Calculated properties

We ran PBEsol+DMFT on a neutral O vacancy in Sr2TiTaO6 (Fm-3m) (30-atom cell) and found that its largest persistent d-electron local moment in the paramagnet is 0.343 μ_B and its largest instantaneous d-shell magnetic moment is 1.349 μ_B.
We ran PBEsol+DMFT on FePt₂Sn₄ (P1̄, No. 2) and found that its largest persistent d-electron local moment in the paramagnet is 2.267 μ_B and its largest instantaneous d-shell magnetic moment is 2.525 μ_B.